Simulation summary

Pd12PtBi3 (P4/mmm) | r2SCAN | mean interband ε2 from 800 to 2500 nm: 66
YRh6Ge4 (P-6m2) | r2SCAN | mean interband ε2 from 800 to 2500 nm: 36
LaAu9Bi2 (R-3m) | r2SCAN | mean interband ε2 from 800 to 2500 nm: 39
Y4RhTe2Se (P2/m) | r2SCAN+rVV10 | mean interband ε2 from 800 to 2500 nm: 14
Mg8IrSn2 (Immm) | r2SCAN | mean interband ε2 from 800 to 2500 nm: 22
Mg3NiAl3Ge2 (P-62m) | r2SCAN | mean interband ε2 from 800 to 2500 nm: 18
Cr2CoB2 (Immm) | r2SCAN | mean interband ε2 from 800 to 2500 nm: 51
marcasite-type RuN2 | r2SCAN | mean interband ε2 from 800 to 2500 nm: 32
ScPt2 (C2/m) | r2SCAN | mean interband ε2 from 800 to 2500 nm: 29
CoSeI (Pmmn) | r2SCAN+rVV10 | mean interband ε2 from 800 to 2500 nm: 8.8
MgPd3Au2 (Cmmm) | r2SCAN | mean interband ε2 from 800 to 2500 nm: 24
Y3HfRu4 (R-3m) | r2SCAN | mean interband ε2 from 800 to 2500 nm: 14
Ti4NbAl3 (P4/mmm) | r2SCAN | mean interband ε2 from 800 to 2500 nm: 41
YScSi2 (Amm2) | r2SCAN | mean interband ε2 from 800 to 2500 nm: 18
LaYAlGe (Amm2) | r2SCAN | mean interband ε2 from 800 to 2500 nm: 19
Ca5Ni9P7 (P-6) | r2SCAN | mean interband ε2 from 800 to 2500 nm: 26